DFT results

Within r2SCAN, an As vacancy with added O near the Al₂O₃/As-terminated In₀.₅Ga₀.₅As(001) interface (d = 1.1 Å into In₀.₅Ga₀.₅As, interface 1: upper As-term. In₀.₅Ga₀.₅As(001)/Al₂O₃) (remark: one site in one model; not checked against measurements) is found to have a passivation reaction energy (negative if exothermic) exchanging atoms with O2 molecules (Fermi level at mid-gap of In0.5Ga0.5As) of -3.63 eV and a passivation reaction energy (negative if exothermic) from H2O, releasing H2 (Fermi level at mid-gap of In0.5Ga0.5As) of -1.14 eV. Within r²SCAN+rVV10//rev-vdW-DF2, the reaction Co(tmeda)Cl2* → CoCl2* + tmeda* on Si-terminated CoSi2(111) precovered with 2.7 N(CH3)2 per nm² (1.49 nm² cell, tmeda: tetramethylethylenediamine) (remark: the same calculation in rev-vdW-DF2 missed its lab check on clean surfaces' barriers; a bond is so stretched that an adsorbate may be little more than its pieces; includes a transfer of charge that depends on the cell, and is probably overstated; DFT didn't follow the whole path; further bonds break past the saddle) is found to have an activation barrier from the adsorbed reactant of 1.41 eV. Within RPBE ΔSCF on r²SCAN+rVV10 geometries, a surface Si atom (bonded to 4 Ni and Si, and to C of the adsorbate; 0.1 Å above the adsorbate-free surface's top heavy atom) beside adsorbed MgCp2 (with a ligand detached from its metal) on bare NiSi(010), in the setting Pnma, whose b is the shortest axis (coverage 0.89 per nm²) (remark: its lab check passed, but had no case like this; the thin slab distorts; the surface is metastable, as it has a lower form; partly dissociated, with a bond stretched by over 18%; at best metastable, as a reacted form is lower) is found to have a core-level Si 2p3/2 binding-energy shift (relative to the substrate's own line) of 0.00 eV. Within HSE06 on r²SCAN geometries, a Ga atom (bonded to 4 O; 3.65 Å from the defect) at an O vacancy (charge +2; the missing O was bonded to 2 Ga and 2 Zn; nearest metals Ga at 2.2 Å, Zn at 2.4 Å, Zn at 2.5 Å, Ga at 2.6 Å and Ga at 3.2 Å) in amorphous Ga-Zn mixed oxide with a molar Ga-to-Zn ratio of 1:1 (remark: such values missed their lab check; a learned potential made the glass) is found to have a quadrupole coupling C_Q of ⁷¹Ga of -13.2 MHz. Within PBEsol ΔSCF on HSE06 geometries, an O atom (bonded to 2 Si at 1.68 to 1.69 Å and 1 Hf at 2.72 Å; 4.3 Å from the defect's centre; 0.4 Å into the amorphous HfO2 from the interface) at a Si dangling bond (backed by three Si) with N in place of the Si (charge 0; 1.0 Å into the Si from the interface) in a stack of HfO₂ on (001) silicon (remark: atoms' shifts narrowly missed their lab check; one small model of the interface) is found to have a core-level O 1s binding-energy shift (relative to the mean line inside the amorphous HfO2 without the defect) of 1.21 eV, an initial-state part of the O 1s shift (relative to the mean line inside the amorphous HfO2 without the defect) of 1.18 eV and a final-state (screening) part of the O 1s shift (relative to the mean line inside the amorphous HfO2 without the defect) of 0.03 eV. A surface O atom (bonded to 3 Hf, and to Ti of the adsorbate; 2.7 Å below the adsorbate-free surface's top heavy atom) beside intact adsorbed Ti(OMe)4 on OH-terminated amorphous HfO₂ (6.7 OH nm⁻²) (θ = 0.84 nm⁻²) was studied in HSE06 ΔSCF on r²SCAN+rVV10 geometries (remark: its lab check passed, but had no case like this; one small patch, and a learned potential made the glass; a bond of the surface opens), where its core-level O 1s binding energy (from the vacuum level of the adsorbate-free surface, calibrated to one measured line) equals 535.29 eV and its core-level O 1s binding-energy shift (relative to the substrate's own line) equals 0.94 eV. Li on Ta's site in amorphous Ta50N32O18 (mean over sites) was studied in PBEsol on r²SCAN geometries (remark: not checked against measurements; a learned potential made the glass; sites were chosen for an easy hop of the host's atom), where its binding energy to a neighbouring Ta vacancy (positive if they attract) equals -0.32 eV and its activation energy of the vacancy hop relative to Ta's own (barrier difference less binding) equals -0.87 eV. Tc incorporated on the Si sublattice (Tc_Si) in beta-silicon nitride (total magnetic moment 2 μB for q = +1 and 1 μB for q = 0) was studied in HSE06 (remark: such energies were too low in their lab check), where its vertical emission energy if radiative (electron capture at charge +1) equals 3.50 eV, its vertical photoionization energy (electron release from charge 0) equals 4.69 eV, its vertical emission energy if radiative (hole capture at charge 0) equals 1.08 eV and its vertical photoionization energy (hole release from charge +1) equals 2.27 eV. Within optB88-vdW//rev-vdW-DF2, surface decomposition of CH₃N(CH₂)CH₃* to CH₃N(CH₂)CH₂* + H* on the Al termination of Ni₂Al₃(101̄1) (remark: the same calculation in rev-vdW-DF2 missed its lab check) is found to have an activation barrier from the adsorbed reactant of 1.42 eV. Within r2SCAN, a Zn atom (bonded to 4 O; to 5 O without the defect; 2.10 Å from the defect) at an O vacancy (charge 0; the missing O was bonded to 1 In, 1 Ga and 2 Zn; nearest metals Ga at 1.5 Å, Zn at 1.7 Å, Zn at 2.1 Å, In at 2.4 Å and Zn at 3.4 Å) in amorphous multicomponent oxide with In, Ga and Zn cations in a mole ratio of 4:2:3 (remark: not checked against measurements; a learned potential made the glass; with the core hole its sign may differ) is found to have an initial-state Zn 1s binding-energy shift (relative to its element's mean in the defect-free film) of 0.29 eV and an initial-state Zn 1s binding-energy shift (relative to the same atom without the defect) of 0.43 eV. ZnTe (F-43m) with In on 3.12% of the Zn sites (5.6×10²⁰ cm⁻³) (periodic array of neutral dopants, at the undoped r2SCAN+rVV10 lattice, no spin-orbit coupling) was studied in LAK on r²SCAN geometries (remark: not checked against measurements), where its mean energy of the minority-spin In s level in the conduction band (above the valence band edge) equals 2.41 eV, its bottom of the minority-spin In s level in the conduction band (above the valence band edge) equals 2.19 eV, its top of the minority-spin In s level in the conduction band (above the valence band edge) equals 2.53 eV, its filling of the minority-spin In s level in the conduction band equals 0.0 % and its share on In of the minority-spin In s level in the conduction band equals 34 %. Within rev-vdW-DF2//r²SCAN+rVV10, the etch step *Pt + *OH + HBr(g) → *Pt-Br + H2O(g) (HBr turning OH into H2O; once the site has reacted with 1 HBr) on O-precovered Pt(111) (quarter monolayer, fcc hollows, 2×2) (surface area of 1.07 nm² per cell) (remark: not checked against measurements; its electronic state is in doubt) is found to have an adsorption energy before reaction (negative if bound) of -0.48 eV, a reaction energy (from the separated reactants to the separated products) of -1.56 eV, a reaction energy (from the separated reactants to the adsorbed products, before desorption) of -1.94 eV and a desorption energy of the gaseous product of 0.38 eV.